Calculated properties

- Al6AuAg7 (Amm2): DFT (PBEsol) (remark: doubtful: the cell and its end members may not have kept one structure) formation energy referenced to the I4/mmm phases of Au4Al3 and Ag4Al3 0.631 meV atom⁻¹